Calculated properties

OsSrKO4 in I4mm by r²SCAN shifted to the HSE06 gap -> n<sub>o</sub>(589 nm) 2.98, refractive index n in the crystallographic c direction at λ = 589 nm 2.29